DFT results

transition-state theory on r2SCAN+rVV10 (no better than guessing on published processes) predicts that the initial uptake of MoO2Cl2 after the inhibitor (dimethylamino)trimethylsilane (100 Pa; a layer with a one-molecule gap in each cell wherever it stays) on bare Mo(110) versus amorphous Si2N2O with 1.7 NH2, 3.4 OH and 3.4 NH per nm² (precursor at 10 Pa) (remark: this method missed its lab check on sticking probabilities; first steps on ideal surfaces, not a film's selectivity; one patch of a glass that a learned potential made; the slab has a lower form; this approach missed its lab check on selectivity; uptake on Mo(110) may be too high) has a log10 of the uptake rate on Mo(110) over that on Si2N2O (250 °C) of 0.2, a log10 of the uptake rate on Mo(110) over that on Si2N2O (400 °C) of 1.1 and a log10 of the uptake rate on Mo(110) over that on Si2N2O (550 °C) of 1.9.